DFT results

Cu3Ni in Pm-3m, in the PtCu3 lattice by DFT-PBE (remark: doubtful) -> density of states within about 0.2 eV of the Fermi level 0.608 states/eV per atom
Nb4TaC5 in C2/m by optB88-vdW -> density of states within about 0.2 eV of the Fermi level 0.359 states/eV per atom
HgCdTe2 in P4/mmm, uniaxially strained by +1.5% along [001], zero transverse strain by DFT-PBE -> density of states within about 0.2 eV of the Fermi level 0.468 states/eV per atom
Sn2TiTe6 in P-3m1 by r2SCAN+rVV10 -> density of states within about 0.2 eV of the Fermi level 0.489 states/eV per atom
iron monoselenide, nanosheet by DFT-PBE (remark: doubtful) -> density of states within about 0.2 eV of the Fermi level 0.716 states/eV per atom
Al2Zr5C3 in R-3m, -1.5% axial strain in the [11-20] direction by DFT-PBEsol -> density of states within about 0.2 eV of the Fermi level 0.307 states/eV per atom, energy relative to the unstrained cell 3.224 meV/atom, uniaxial stress, positive in tension -4.230 GPa
MnCdO2 in R-3m, under biaxial strain of +2.4% in the (0001) plane by AM05 (remark: doubtful) -> density of states within about 0.2 eV of the Fermi level 0.147 states/eV per atom, spin polarisation near the Fermi level 85.19 %
TiVCN in P4/mmm, -2% axial strain in the [001] direction by DFT-r2SCAN -> density of states within about 0.2 eV of the Fermi level 0.503 states/eV per atom, mean Fermi velocity 5.185 10⁵ m/s
ZnGeS3 in R3m by rev-vdW-DF2 -> density of states within about 0.2 eV of the Fermi level 0.257 states/eV per atom
L12 Co3Ti in Pm-3m, pressurized to 8 GPa by DFT-PBE -> density of states within about 0.2 eV of the Fermi level 1.229 states/eV per atom, mean Fermi velocity 2.488 10⁵ m/s
Ta2PSbS2 in Cm, under +2.25% shear between [010] and [100] by DFT-PBE -> density of states within about 0.2 eV of the Fermi level 0.333 states/eV per atom, energy relative to the unstrained cell 1.536 meV/atom, shear stress 1.159 GPa
Hf3WSi4 in Pmm2 by DFT-PBEsol -> density of states within about 0.2 eV of the Fermi level 0.517 states/eV per atom
VSiC2 in P6_3mc, pressurized to 5 GPa by rev-vdW-DF2 -> density of states within about 0.2 eV of the Fermi level 0.507 states/eV per atom
PdNi3GeSi3 in Pm, -1.5% biaxial strain in the (100) plane by DFT-PBEsol -> density of states within about 0.2 eV of the Fermi level 0.269 states/eV per atom, mean in-plane stress, positive in tension -3.824 GPa
NiPtSi2 in Pmc2_1, under biaxial strain of -2% in the (010) plane by DFT (LDA) -> density of states within about 0.2 eV of the Fermi level 0.261 states/eV per atom, energy relative to the unstrained cell 10.64 meV/atom, mean in-plane stress, positive in tension -6.434 GPa
tellurium in C2/m by PBE+D3(BJ) (remark: doubtful: the k-mesh, or the interpolation on it, may be too coarse) -> density of states within about 0.2 eV of the Fermi level 0.296 states/eV per atom, mean Fermi velocity 6.326 10⁵ m/s
Sn2Ni3PdSi2 in Pm, under biaxial strain of -1.5% in the (001) plane by DFT-PBE -> density of states within about 0.2 eV of the Fermi level 0.464 states/eV per atom
InScO3 in Pm-3m by DFT-PBE -> density of states within about 0.2 eV of the Fermi level 0.496 states/eV per atom
AlAuMn2 in Pmmm, +1.5% biaxial strain in (001), no Poisson relaxation by DFT (LDA) -> density of states within about 0.2 eV of the Fermi level 0.904 states/eV per atom, mean Fermi velocity 2.852 10⁵ m/s, spin polarisation near the Fermi level -42.04 %, largest spin moment on one atom 2.797 μB
hcp elemental iron in P6_3/mmc, +1.5% axial strain in the [11-20] direction by DFT-PBE (remark: doubtful) -> density of states within about 0.2 eV of the Fermi level 1.288 states/eV per atom, mean Fermi velocity 3.549 10⁵ m/s, energy relative to the unstrained cell 3.159 meV/atom, uniaxial stress, positive in tension 6.629 GPa
ReWS2Te2 in P-6m2 by PBE+D3(BJ) -> density of states within about 0.2 eV of the Fermi level 0.374 states/eV per atom
CuPdLa2Sb4 in P-4m2, under +3% shear between [110] and [001] by DFT-PBEsol -> density of states within about 0.2 eV of the Fermi level 0.438 states/eV per atom, energy relative to the unstrained cell 2.056 meV/atom, shear stress 0.912 GPa
NbTi4N5 in C2/m, under biaxial strain of +2.25% in the (100) plane by LAK -> density of states within about 0.2 eV of the Fermi level 0.437 states/eV per atom
Ta3As5 in Pmmm by revTPSS -> density of states within about 0.2 eV of the Fermi level 0.541 states/eV per atom